| compound | system | theory | remark | effective coordination number in cation layer 1 (counted from the polarization's positive face) | effective coordination number in cation layer 2 (counted from the polarization's positive face) |
|---|---|---|---|---|---|
| isolated slab with 2 metal-atom layers built from bulk ferroelectric Pca21 HfO2 in the (111) orientation | spontaneous polarization along c, positive termination gains 1 F⁻ and negative termination has 1 O swapped for F, both per 45 Å² | r2SCAN+rVV10 | not checked against measurements | 5.7 | 5.8 |
| isolated slab with 2 metal-atom layers built from bulk ferroelectric Pca21 ZrO2 in the (111) orientation | c as the polar axis, unpassivated | r2SCAN+rVV10 | not checked against measurements | 5.5 | 5.7 |